First-principles data

Ti<sub>3</sub>Sn (#139), (100) slab, 6.0 Å film by DFT-LDA => density of states within about 0.2 eV of the Fermi level 1.431 states/eV per atom
ScCuIn (#189), (10-10) slab, 19.0 Å film by r2SCAN+SOC (remark: doubtful) => density of states within about 0.2 eV of the Fermi level 0.464 states/eV per atom
LaCuIn<sub>3</sub> (#107) by WC => density of states within about 0.2 eV of the Fermi level 0.335 states/eV per atom
Ta<sub>4</sub>GaAlC<sub>2</sub> (#187) by r2SCAN+D3(BJ)-ATM => density of states within about 0.2 eV of the Fermi level 0.321 states/eV per atom
Pd<sub>2</sub>Au<sub>2</sub>Cu (#12), (110) slab, 7.1 Å film by HSE => density of states within about 0.2 eV of the Fermi level 0.293 states/eV per atom
Pt<sub>4</sub>PdCu<sub>4</sub> (#139), (100) slab, 8.0 Å film by r2SCAN+SOC => density of states within about 0.2 eV of the Fermi level 0.863 states/eV per atom
Zr<sub>4</sub>CoPd (#124), (101) slab, 8.2 Å film by GGA-PBEsol => density of states within about 0.2 eV of the Fermi level 1.173 states/eV per atom
Ba<sub>2</sub>AuSe (#63) by HISS => density of states within about 0.2 eV of the Fermi level 0.485 states/eV per atom
PtPd<sub>3</sub> (#139) by r2SCAN-L => density of states within about 0.2 eV of the Fermi level 2.069 states/eV per atom, mean Fermi velocity 2.538 10⁵ m/s
VCo<sub>3</sub>, film with its surfaces parallel to the (0001) planes, about 14 Å thick, with Ru for the outermost Co by GGA-PBEsol => density of states within about 0.2 eV of the Fermi level 1.191 states/eV per atom
V<sub>4</sub>AlC<sub>2</sub>P (#187), (11-20) slab, 5.9 Å film by DFT-LDA => density of states within about 0.2 eV of the Fermi level 0.896 states/eV per atom
HfPt<sub>3</sub>Pd<sub>4</sub> (#71) by OFR2 => density of states within about 0.2 eV of the Fermi level 0.882 states/eV per atom
Mn<sub>2</sub>Pt<sub>5</sub>Zn (#55), (100) slab, 10.9 Å film by GGA-PBEsol => density of states within about 0.2 eV of the Fermi level 0.719 states/eV per atom, spin polarisation near the Fermi level 22.39 %, largest spin moment on one atom 4.047 μB
WReSSe<sub>3</sub> (#31), 2D slab, 2 layers by r2SCAN+D3(BJ) (remark: doubtful: the cells may differ in a second way, such as a distortion that only some of them made, so their differences needn't come from the stated change) => density of states within about 0.2 eV of the Fermi level 0.450 states/eV per atom
RuPt<sub>4</sub>Pd (#123), (110) slab, 7.7 Å film by r²SCAN => density of states within about 0.2 eV of the Fermi level 1.376 states/eV per atom
Pd<sub>2</sub>AuSi<sub>4</sub> (#166) by r2SCAN+SOC => density of states within about 0.2 eV of the Fermi level 0.276 states/eV per atom
MgRuGa, film with its surfaces parallel to the (110) planes, about 14 Å thick, with Sn for the outermost Ga by HSE => density of states within about 0.2 eV of the Fermi level 0.459 states/eV per atom
1T'-WTe<sub>2</sub> (#11), 2D slab, 4 layers by r2SCAN+D3(BJ) => density of states within about 0.2 eV of the Fermi level 0.157 states/eV per atom
Lu2BiO2 (I4/mmm) by r2SCAN+D3(BJ)-ATM => density of states within about 0.2 eV of the Fermi level 0.105 states/eV per atom
Y<sub>3</sub>As<sub>2</sub>Bi (#164), (10-10) slab, 7.2 Å film by GGA-PBEsol => density of states within about 0.2 eV of the Fermi level 0.380 states/eV per atom
Ti3Ru2 (P4/mmm), (101) surface, 11.9 Å film by HSEsol => density of states within about 0.2 eV of the Fermi level 0.410 states/eV per atom
Y<sub>4</sub>Au<sub>5</sub>In (#123), (110) slab, 5.0 Å film by GGA-PBEsol => density of states within about 0.2 eV of the Fermi level 0.795 states/eV per atom
NbPt2 (I4/mmm), (110) surface, 9.6 Å film by TASK => density of states within about 0.2 eV of the Fermi level 0.496 states/eV per atom
Ti<sub>2</sub>Ta (#191), (10-11) slab, 11.3 Å film by HSEsol (remark: doubtful: the cells may differ in a second way, such as a distortion that only some of them made, so their differences needn't come from the stated change) => density of states within about 0.2 eV of the Fermi level 1.124 states/eV per atom
CaNi2In2 (I4/mmm), (100) surface, 4.3 Å film by GGA-PBEsol => density of states within about 0.2 eV of the Fermi level 0.717 states/eV per atom
Ti<sub>3</sub>MoSi<sub>4</sub> (#36), (110) slab, 11.7 Å film by r2SCAN+SOC => density of states within about 0.2 eV of the Fermi level 0.624 states/eV per atom
Mn<sub>6</sub>FeCo<sub>5</sub> (#71), (001) slab, 11.9 Å film by r²SCAN => density of states within about 0.2 eV of the Fermi level 0.788 states/eV per atom, spin polarisation near the Fermi level 17.38 %, largest spin moment on one atom 3.738 μB
TaRuRhGe (#119), (100) slab, 4.0 Å film by BEEF-vdW => density of states within about 0.2 eV of the Fermi level 0.611 states/eV per atom
Ru<sub>3</sub>RhAl<sub>4</sub> (#123), (110) slab, 4.2 Å film by GGA-PBEsol => density of states within about 0.2 eV of the Fermi level 1.354 states/eV per atom
Cu<sub>11</sub>Al (#189), (10-10) slab, 7.6 Å film by r2SCAN+D3(BJ) (remark: doubtful) => density of states within about 0.2 eV of the Fermi level 0.383 states/eV per atom
CaZr4Zn5 (P4/mmm) by GAM => density of states within about 0.2 eV of the Fermi level 0.513 states/eV per atom
Ba<sub>3</sub>Pd<sub>7</sub>In<sub>2</sub> (#12), (100) slab, 4.7 Å film by GGA-PBEsol => density of states within about 0.2 eV of the Fermi level 0.436 states/eV per atom